Simulation summary

Na$_{2}$CoO$_{2}$ (sodium cobalt oxide) (R$\bar{3}$m) / DFT-PBEsol (remark: without LO-TO splitting) / highest zone-center phonon frequency: 435 cm-1
In$_{5}$Ga$_{2}$P$_{3}$As$_{4}$ (R3m) / PET-MAD-S 1.6 (machine-learned potential) (remark: without LO-TO splitting) / highest zone-center phonon frequency: 336 cm-1